DFT results

monoclinic gallium oxide, Ti<sub>Ga</sub>–Li<sub>Ga</sub>, charge 0, spin 1/2, on the Ga site with 4 O at a mean 1.84 Å and the Ga site with 6 O at a mean 2.00 Å, about C1 symmetry, nucleus: Ga with 4 O at 1.82 to 1.86 Å, 3.3 Å from the atom with the most spin / DD-PBE0 on HSE06 geometries / quadrupole coupling eQVzz/h of ⁶⁹Ga 16.5 MHz / net spin on the atom (in its Voronoi cell) -0.002 electrons